Computed values

We ran RPBE on an ordered alloy with Mn on 1 of 16 Ru sites in Ru (P63/mmc) (neutral Ru15Mn cell of symmetry P-6m2) and found that its average lattice parameter a referred to the host unit cell is 2.727 angstrom and its mean c lattice constant per host cell is 4.307 angstrom.

When a periodically ordered alloy containing 1 Te_Si per 16 Si lattice sites in Si (No. 227) (Si15Te (R3m), uncharged cell) is calculated with PBEsol (remark: a metastable form, as the cell has a lower one with no load), the average lattice parameter a referred to the host unit cell is 5.481 angstrom, the average cell angle ⟨α⟩ in the parent-cell basis is 89.35 °, the mean host-cell angle β is 89.35 ° and the mean interaxial angle γ of the host cell is 89.35 °.

We ran PBEsol on an ordered alloy with Rh on 1 of 16 Cu sites in Cu (Fm-3m) (neutral Cu15Rh cell of symmetry Im-3m) and found that its average lattice parameter a referred to the host unit cell is 3.581 angstrom.

When an ordered alloy with Sn on 1 of 8 Ga sites in GaAs (F-43m) (neutral Ga7SnAs8 cell of symmetry F-43m) is calculated with PBEsol, the average lattice parameter a referred to the host unit cell is 5.750 angstrom.